Calculated properties

Within DFT-PBEsol, rhombohedral B13C2 (r2SCAN structure) is found to have a ρ₀λ product along a (constant mean free path approximation) of 24.0 ×10⁻¹⁶ Ω m², a ρ₀λ product along c (constant mean free path approximation) of 13.1 ×10⁻¹⁶ Ω m² and a ρλ product (constant mean free path, from the direction-averaged conductivity) of 18.8 ×10⁻¹⁶ Ω m².